| Compound | Case | Method | Remark | Result |
|---|---|---|---|---|
| amorphous SiO₂ with 4.1×10¹⁴ OH/cm² | reaction O-H* + Hf(NMe2)4 → O-Hf(NMe2)3* + HNMe2 (Hf(NMe2)4 = tetrakis(dimethylamido)hafnium) at a full inhibitor layer of 1,3-dimethylimidazol-2-ylidene (bound by IMe + H* → C5H9N2*; 0.7 per nm²), 1.45 nm² supercell, gas pressure 10 Pa | transition-state theory on optB88-vdW//r²SCAN+rVV10 | not checked against measurements; from a constrained structure, not a true saddle; one patch of a glass that a learned potential made; the slab has a lower form; with estimated vibrations | log10 of the site-normalised net rate (s⁻¹) at 150 °C, parallel reactions not considered 4.1; log10 of the site-normalised net rate (s⁻¹) at 250 °C, parallel reactions not considered 2.8; log10 of the site-normalised net rate (s⁻¹) at 350 °C, parallel reactions not considered 1.6 |
| amorphous Si₃N₄ film surface with NH₂ and NH site densities of 4.3 and 4.3 nm⁻², respectively | reaction N-H* + Ru(tmm)(CO)3 → N-Ru(CO)3(tmm·H)* (Ru(tmm)(CO)3 = tricarbonyl(trimethylenemethane)ruthenium) at a full inhibitor layer of trichloro(propyl)silane (bound by Si(nPr)Cl3 + H* → SiC3H7Cl2* + HCl; 2.6 per nm²), less one molecule per cell,, 1.16 nm² supercell, gas pressure 10 Pa | transition-state theory on ωB97M-V//r²SCAN+rVV10 | not checked against measurements; from a constrained structure, not a true saddle; its edge-sharing tetrahedra may be unusually reactive; one patch of a glass that a learned potential made; the product can fall back, so it assumes a further step that takes 1 s; the slab has a lower form; the true top may be higher; with estimated vibrations | log10 of the site-normalised net rate (s⁻¹) at 150 °C, parallel reactions not considered -19.8; log10 of the site-normalised net rate (s⁻¹) at 250 °C, parallel reactions not considered -18.6; log10 of the site-normalised net rate (s⁻¹) at 350 °C, parallel reactions not considered -17.8 |
| clean (0001) surface of ruthenium | reaction EtOH → C2H5O* + H* (by C-H scission; EtOH = ethanol), 1.01 nm² supercell, gas pressure 10 Pa | transition-state theory on optB88-vdW//r²SCAN+rVV10 | r2SCAN+rVV10 missed its lab check on sticking probabilities; assumes that the H is carried off | log10 of the site-normalised net rate (s⁻¹) at 150 °C, parallel reactions not considered 2.6; log10 of the site-normalised net rate (s⁻¹) at 250 °C, parallel reactions not considered 2.1; log10 of the site-normalised net rate (s⁻¹) at 350 °C, parallel reactions not considered 1.7; log10 of the site-normalised net rate (s⁻¹) at 450 °C, parallel reactions not considered 1.5 |
| amorphous Al₂O₃ with 7.2×10¹⁴ OH/cm² | reaction O-H* + HfCpCl3 → O-Hf(C5H5)Cl2* + HCl (HfCpCl3 = trichloro(cyclopentadienyl)hafnium), 1.11 nm² supercell, gas pressure 10 Pa | transition-state theory on rev-vdW-DF2//r²SCAN+rVV10 | this method missed its lab check on sticking probabilities; a higher saddle may lie on the way; a lower path may exist; includes a surface proton's move; one patch of a glass that a learned potential made; other bonds change too; the slab has a lower form; with estimated vibrations | log10 of the site-normalised net rate (s⁻¹) at 150 °C, parallel reactions not considered 4.1; log10 of the site-normalised net rate (s⁻¹) at 250 °C, parallel reactions not considered 4.1; log10 of the site-normalised net rate (s⁻¹) at 350 °C, parallel reactions not considered 3.9; log10 of the site-normalised net rate (s⁻¹) at 450 °C, parallel reactions not considered 3.6 |
| clean (110) surface of tungsten | reaction MoOF4 → MoOF3* + F* at a full inhibitor layer of acetylacetone (enol) (bound by Hacac → C5H7O2* + ½ H2; 2.7 per nm²), 1.48 nm² supercell, gas pressure 10 Pa | transition-state theory on rev-vdW-DF2//r²SCAN+rVV10 | not checked against measurements; other bonds change too; the adsorbed precursor is ionized, so this holds only at about one per cell; the product can fall back, so it assumes a further step that takes 1 s; with estimated vibrations | log10 of the site-normalised net rate (s⁻¹) at 250 °C, parallel reactions not considered 2.0; log10 of the site-normalised net rate (s⁻¹) at 400 °C, parallel reactions not considered -1.5; log10 of the site-normalised net rate (s⁻¹) at 550 °C, parallel reactions not considered -3.7 |
| amorphous HfO₂ with 6.7×10¹⁴ OH/cm² | reaction O-H* + MoCl5 → O-MoCl4* + HCl at a full inhibitor layer of butanethiol (bound by BuSH + OH* → C4H9S* + H2O; 3.3 per nm²), 1.19 nm² supercell, gas pressure 10 Pa | transition-state theory on rev-vdW-DF2//r²SCAN+rVV10 | not checked against measurements; from a constrained structure, not a true saddle; one patch of a glass that a learned potential made; the products lie above the transition state; with estimated vibrations | log10 of the site-normalised net rate (s⁻¹) at 250 °C, parallel reactions not considered -4.0; log10 of the site-normalised net rate (s⁻¹) at 400 °C, parallel reactions not considered -3.6; log10 of the site-normalised net rate (s⁻¹) at 550 °C, parallel reactions not considered -3.3 |